Computed values

| formula | symmetry | case | functional | remark | result |
|---|---|---|---|---|---|
| interstitial Cu atom in hydrogenated amorphous silicon containing 10 at.% hydrogen | - | ensemble mean over amorphous models, lowest-energy site in each | PBEsol on r²SCAN geometries | not checked against measurements; a learned potential made the glass | transition level (+/-) above Ev 0.61 eV |
| one platinum atom on an unsupported 1T-phase HfSe2 monolayer with one selenium vacancy on the upper side | - | - | RPBE on r²SCAN+rVV10 geometries | not checked against measurements; leaving the opening costs more | top-to-bottom penetration barrier (Eb) from the as-landed adsorbed state 2.24 eV; bottom-to-top penetration barrier (Eb) from the as-landed adsorbed state 0.67 eV |
| InP | F-43m | Y on In's site at the intrinsic stacking fault on (111), charge 0 | HSE06 on r²SCAN geometries (VASP) | not checked against measurements | E_seg at the site nearest the fault plane, negative for binding -0.091 eV |
| aqueous cleavage of the Si-O bond of Si(OSi(OH)3)2(OH)-OSi(OH)3 (a cluster model of SiO2) by HF | - | 3 added explicit waters, c(etchant) = 1 mol/L, along the associative path | PBE0-D3(BJ)/SMD//B3LYP-D4 | this method missed its lab check; the change with temperature is unreliable | log10(k_Eyring/s⁻¹) per bond at 80 °C with 1 mol/L etchant 2.0 |